- Ni9O10 (P-1): r²SCAN+U largest atomic magnetic moment 1.67 μB, μ0M 0.00 T, energy of the lowest non-ferromagnetic order relative to the ferromagnetic state -67 meV per magnetic atom
- Fe2NNaO2 (Cmc21): DFT (r2SCAN) largest atomic magnetic moment 3.27 μB, μ0M 0.00 T, energy of the lowest non-ferromagnetic order relative to the ferromagnetic state -656.6 meV per magnetic atom
- As3Sb2Th2U (P4/nmm): DFT (r2SCAN) largest atomic magnetic moment 2.35 μB, Fermi-level spin polarization magnitude 33 %
- Na2Cr2SiO6 (Cm): DFT-PBE largest atomic magnetic moment 2.27 μB, μ0M 0.00 T, energy of the lowest non-ferromagnetic order relative to the ferromagnetic state -139 meV per magnetic atom
- O2V (C2/m): r²SCAN+U largest atomic magnetic moment 0.99 μB, μ0M 0.40 T, Fermi-level spin polarization magnitude 100 %, energy of the lowest non-ferromagnetic order relative to the ferromagnetic state 40 meV per magnetic atom
- MgMn2Sn2Sr (P4/nmm): DFT (r2SCAN) largest atomic magnetic moment 4.24 μB, μ0M 0.00 T, energy of the lowest non-ferromagnetic order relative to the ferromagnetic state -187 meV per magnetic atom
- MnO8RuSr4 (Cmmm): r²SCAN+U (remark: the magnetic order is undecided) largest atomic magnetic moment 3.32 μB, μ0M 0.00 T, energy of the lowest non-ferromagnetic order relative to the ferromagnetic state -21 meV per magnetic atom
- AlF6LiPd (P-31c): DFT (r2SCAN) largest atomic magnetic moment 1.48 μB, μ0M 0.00 T, energy of the lowest non-ferromagnetic order relative to the ferromagnetic state -8 meV per magnetic atom
- F7MgMnSb (P1): r²SCAN+rVV10 largest atomic magnetic moment 4.15 μB, μ0M 0.00 T, energy of the lowest non-ferromagnetic order relative to the ferromagnetic state -0.7 meV per magnetic atom
- EuRh2Sn (Cmcm): DFT-PBE largest atomic magnetic moment 6.57 μB, μ0M 0.95 T, Fermi-level spin polarization magnitude 51 %, energy of the lowest non-ferromagnetic order relative to the ferromagnetic state 0.0 meV per magnetic atom
- FeClF2 (I41/amd): r²SCAN+U largest atomic magnetic moment 3.99 μB, μ0M 0.00 T, energy of the lowest non-ferromagnetic order relative to the ferromagnetic state -102 meV per magnetic atom
- BaGe2Tc2 (I4/mmm): DFT (r2SCAN) largest atomic magnetic moment 1.21 μB, μ0M 0.00 T, Fermi-level spin polarization magnitude 0.0 %, energy of the lowest non-ferromagnetic order relative to the ferromagnetic state -14 meV per magnetic atom